| crystal | case | method | weight of Mo-centered 4d orbitals in the vertical-ionization hole orbital [%] | weight of O-centered 2p orbitals in the vertical-ionization hole orbital [%] | weight of C-centered 2p orbitals in the vertical-ionization hole orbital [%] | rms radius of the orbital vacated by ionization without geometry relaxation [angstrom] |
|---|---|---|---|---|---|---|
| gaseous Mo(acac)3 | name: tris(acetylacetonato)molybdenum | ωB97M-V//ωB97X-D3(BJ) | 72 | 18 | 7 | 1.6 |